| Compound | Space group | System | Functional | Remark | Result |
|---|---|---|---|---|---|
| an extra Cu atom in amorphous TeO2 | - | charge +1, mean over cells | r²SCAN | not checked against measurements; a learned potential made the glass | barrier to migrate 10 Å from its lowest site 0.94 eV |
| third transition state in the aqueous cleavage of the Ge-O bond of Ge(OH)2F-OGe(OH)3 (a cluster model of GeO2) by H2O2 (keeping its O-O bond) | - | 3 further explicit waters, etchant at 1 mol/L, associative path; at this point: Ge-O breaks | ωB97M-V/SMD//B3LYP-D4 | - | Ge-O Wiberg bond order (bond to the leaving group) 0.18; intrinsic atomic orbital charge on the central Ge 1.80 e; intrinsic atomic orbital charge on the leaving O -0.83 e |
| NH₂(ads) → NH(ads) + H(ads) on CoSi(100) with mixed Co/Si termination | - | - | optB88-vdW//rev-vdW-DF2 | the same calculation in rev-vdW-DF2 missed its lab check | activation barrier from the adsorbed reactant 1.54 eV |
| α-quartz SiO₂ | P3₂21 | hydrogen interstitial neighboring arsenic on the silicon site, charge -1, spin 1/2, about C1 symmetry, nucleus: H with 1 O at 0.97 Å, part of the defect, 2.55 Å from the atom with the most spin | PBEsol on HSE06 geometries | this charge is never the stable one | isotropic ¹H hyperfine coupling a -0.15 MHz; axial ¹H hyperfine coupling b (A∥ = a + 2b) 3.74 MHz; net spin on the atom (in its Voronoi cell) 0.017 electrons |
| reaction Pt(MeCp)(CH3)3(g) + SiH3CH3(g) → PtSi(s) + cyclo[C(CH2)CHCHCHCH](g) + 2 C2H4(g) + 4 H2(g) | - | - | optB88-vdW//rev-vdW-DF2 | this method missed its lab check, putting depositions too far uphill | electronic reaction energy 1.06 eV; reaction free energy with each gas at 1 bar (200 °C) -2.48 eV; reaction free energy with each gas at 1 bar (300 °C) -3.08 eV; reaction free energy with each gas at 1 bar (400 °C) -3.68 eV |
| clean InP(110) with adsorbed CF₂ | - | molecularly adsorbed at 0.68 per nm² | r2SCAN+rVV10 | a bond of the surface opens | deformation energy of the surface 1.29 eV; deformation energy of the adsorbate 0.32 eV; interaction energy of the deformed adsorbate and surface -2.91 eV; nonlocal dispersion term of the adsorption energy -0.16 eV; zero-point energy change on adsorption 0.07 eV; highest harmonic wavenumber of the adsorbate 1018 cm-1 |
| Ru(0001) (clean surface) | - | ordered monolayer of the thiol C11H24OS (R-SH → RS* + ½ H2, R = 11-hydroxyundecyl), molecules packed at 4.54 per nm², 2 to a cell | rev-vdW-DF2 | - | number of gauche bonds in the tails 0 per cell; mean number of bonds to the surface 3 per molecule; mean bond length from the molecule's S to the surface's Ru 2.46 Å |
| Al(CH3)3 on Si(111) with every top-layer Si atom capped by one H | - | molecularly adsorbed at 0.87 per nm² | r2SCAN+rVV10 | - | deformation energy of the surface 0.01 eV; deformation energy of the adsorbate 0.04 eV; interaction energy of the deformed adsorbate and surface -0.45 eV; nonlocal dispersion term of the adsorption energy -0.24 eV |
| gaseous Fe(OAc)3 | - | - | PBE0-D3(BJ) | - | Fe-O distance (centre to ligand) 2.041 Å; intrinsic atomic orbital charge on the central Fe 1.83 e; Bader charge on the central Fe 1.93 e |
| gaseous InH3(OH2) | - | name: aquatrihydridoindium | ωB97X-D3(BJ) | - | shortest In-H distance (center to ligand) 1.721 Å; longest In-H distance (center to ligand) 1.732 Å; In-O distance 2.431 Å; smallest H-In-H angle 118 degrees; largest H-In-H angle 120 degrees; smallest H-In-O angle 92 degrees |
| initially bare amorphous InGaZnO4, after replacing 1.7 O per nm² by 2 Cl each | - | 1.16 nm² cell | r2SCAN+rVV10 | from a provisional projection; one patch of a glass that a learned potential made | mean Cl-Ga ICOHP (added Cl bonded to 1 Ga) -7.52 eV; mean Cl-Ga bond order ICOBI (added Cl bonded to 1 Ga) 0.96 |
| gaseous PCl2(NEt2) | - | name: dichloro(diethylamino)phosphine | PBE0-D3(BJ)//ωB97X-D3(BJ) | not checked against measurements; the ion is at best metastable | adiabatic ionization energy 8.22 eV |
| AlN(0001) surface with three F atoms per four surface Al atoms | - | surface Al atom (bonded to 3 N and F; 1.8 Å below the adsorbate-free surface's top heavy atom) beside reacted AlCl3 (split into AlCl2 (on Al and F) and Cl (on Al)), θ = 1.00 nm⁻² | r2SCAN ΔSCF on r2SCAN+rVV10 geometries | its lab check passed, but had no case like this; the slab has an unscreened polarization field; other products may be lower | final-state (screening) part of the Al 2p3/2 shift (relative to the substrate's own line) 0.27 eV |
| near-interface As dangling bond backed by Al, Ga and In (one each) in an Al₂O₃ on As-terminated In₀.₅Ga₀.₅As(001) stack | - | 1.0 Å into the In0.5Ga0.5As from interface 2, the lower As-terminated (001) face of In0.5Ga0.5As against Al2O3, total charge 0, reaction: As-H + HF → As-F + H2 | r²SCAN | one path at one site in one model; an end point may not be fully relaxed; the path dips below its start; not checked against measurements | energy of the initial state relative to the neutral passivated site alone and HF in the gas -0.12 eV |
| layered hexagonal (held flat) GaN with Sc on 8.33% of the cation sites | - | stress-free, one quasi-random Ga44Sc4N48 cell | GGA-PBEsol | the same calculation in HSE06 missed its lab check | theoretical band gap (counting any defect levels) 1.49 eV |
| orthorhombic NiSi | Pnma | fluorine interstitial, minimum-energy geometry along the jump path | RPBE | a rival form or path lies close; not checked against measurements | lowest principal value of the elastic dipole (positive if it expands the crystal) 12.3 eV; middle principal value of the elastic dipole (positive if it expands the crystal) 16.4 eV; highest principal value of the elastic dipole (positive if it expands the crystal) 21.4 eV |
| wurtzite GaN alloyed with Sc at 25% of the cation sites | - | (0001) film, +2% biaxial strain, one Ga₃₆Sc₁₂N₄₈ SQS | r2SCAN+rVV10 | not checked against measurements | lattice constant a 3.332 Å; lattice constant c 5.096 Å |
| CaRh₂P₂ | I4/mmm | cell and coordinates from the r²SCAN meta-GGA | LAK | - | product ρλ of resistivity and mean free path (constant mean free path, along a) 28.0 ×10⁻¹⁶ Ω m²; product ρλ of resistivity and mean free path (constant mean free path, along c) 12.4 ×10⁻¹⁶ Ω m²; product ρλ of resistivity and mean free path (constant mean free path, from the conductivity's mean over directions) 19.7 ×10⁻¹⁶ Ω m² |
| gas-phase reaction HfCl3(NiPr2) → HfHCl3 + iPrN=CMe2 | - | - | transition-state theory on ωB97M-V//PBE0-D3(BJ) | not checked against measurements; the saddle lies below the separated products | log10 of the high-pressure rate constant in s⁻¹ (200 °C) -5.2; log10 of the high-pressure rate constant in s⁻¹ (300 °C) -1.9; log10 of the high-pressure rate constant in s⁻¹ (400 °C) 0.4 |
| hydroxylated wurtzite ZnO(0001) surface with 5.6 OH per nm² in bridge sites | - | surface Zn atom (bonded to 3 O, and to O of the adsorbate; 1.3 Å below the adsorbate-free surface's top heavy atom) beside reacted acetic acid (split into C2H3O2 (on Zn) and H (on O)), θ = 0.92 nm⁻² | r2SCAN+rVV10 | the slab has an unscreened polarization field; other products may be lower | shortest bond length Zn-O 1.94 Å; longest bond length Zn-O 1.96 Å; bond length Zn-O (to the adsorbate) 2.01 Å |
| gas-phase dissociative ionization e⁻ + Si(allyl)Cl3 → SiCl3⁺ + allyl + 2 e⁻ | - | - | r2SCAN-D4//ωB97X-D3(BJ) | not checked against measurements | thermochemical threshold energy at 0 K 10.87 eV |
| gaseous SiCl2(StBu) | - | name: (tert-butanethiolato)dichlorosilicon | ωB97M-V//ωB97X-D3(BJ) | not checked against measurements | adiabatic ionization energy 6.75 eV |
| GaN | - | vacant gallium site neighboring boron on the gallium site, charge state -3, C1 symmetry | HSE06 at r2SCAN's lattice | the defect has a further local mode, which wasn't calculated; further local modes may be missing | bond length B-N (the shortest at the defect) 1.516 Å |
| anatase-phase TiO₂ with 1 Ti replaced by Nd and 1 O replaced by F in a cell of 8 formula units | - | minimum-energy configuration among those tried, stress σ = 0, SG Cm, ideal anatase axes a ≤ b | LDA | the same calculation in r2SCAN+rVV10 missed its lab check; the cell is polar, so this may be a frozen ferroelectric's response | soft-mode frequency along a 271 cm-1; soft-mode frequency along b 42 cm-1; soft-mode frequency along c 308 cm-1; soft-mode share of the ionic permittivity along a 0.34; soft-mode share of the ionic permittivity along b 0.20; soft-mode share of the ionic permittivity along c 0.12 |